DFT results

When anatase TiO2 (-2.25% uniaxial deformation along [001], cell otherwise fixed) is calculated with PBE, the static dielectric constant is 55.2. Experiment gives unstrained TiO2 (anatase, I41/amd) a static permittivity of 30.